La3NbO7 [#63] was studied in DFT-HSE06 (remark: doubtful), where its electron band mass equals 1.51 mₑ. WMoSSe3 [#6] (+0.8% [010] uniaxial strain) was studied in r2SCAN+D3(BJ) (remark: doubtful), where its electron band mass equals 0.68 mₑ. Cu2TiSe2Te [#44] (under biaxial strain of +3% in the (001) plane) was studied in DFT (LDA) (remark: doubtful: the gap is so narrow that the bands may be inverted), where its electron band mass equals 1.21 mₑ. C3H5N9 [#2] (under biaxial strain of +2% in the (001) plane, other dimensions fixed) was studied in rVV10, where its electron band mass equals 2.63 mₑ.